{"formula": "amorphous In-Ga-Zn-O (In:Ga:Zn = 2:1:3)", "case": "O atom (bonded to 2 In and 1 Zn at 1.92 to 2.04 Å), quenched sample no. 7, free of defects", "xc": "LAK on r2SCAN geometries", "remark": "such values missed their lab check; a learned potential made the glass", "oxygen-17 quadrupolar coupling C_Q [MHz]": 4.90}
{"formula": "amorphous In-Ga-Zn oxide (In:Ga:Zn = 3:2:1)", "case": "O atom (bonded to 2 In and 2 Ga; 2.54 Å from the defect) at an O vacancy (charge 0; the missing O was bonded to 3 In and 1 Ga; nearest metals In at 1.9 Å, In at 2.1 Å, In at 2.4 Å, Ga at 2.4 Å and Ga at 3.7 Å)", "xc": "HSE06 on r2SCAN geometries", "remark": "such values missed their lab check; a learned potential made the glass; it may ionize in a larger cell", "oxygen-17 quadrupolar coupling C_Q [MHz]": -3.53}
{"formula": "single W atom adsorbed at an A-type, square-microfaceted step of Zr(0001)", "xc": "GGA-PBEsol", "remark": "the adatom is metastable, as it's lower once it enters or rearranges the surface", "closest Zr contact distance at the base of the step [Å]": 2.58, "absolute Hirshfeld spin magnetic moment at the base of the step [μB]": 0.00}
{"formula": "SiO2 on Si0.75Ge0.25(110) pseudomorphic to Si", "case": "Si atom (bonded to 3 Si at 2.35 to 2.37 Å; 0.0 Å from the defect's centre; 0.6 Å into the Si0.75Ge0.25 from the interface) at a Si dangling bond (backed by three Si, a centre of the Pb family) (charge -1; 0.6 Å into the Si0.75Ge0.25 from the interface) in a stack", "xc": "r2SCAN ΔSCF on HSE06 geometries", "remark": "atoms' shifts narrowly missed their lab check; one small model of the interface; the frozen core made Si's shifts 12% too large in test molecules", "Si 2p binding energy shift referenced to the average in the interior of defect-free Si0.75Ge0.25 [eV]": -1.49}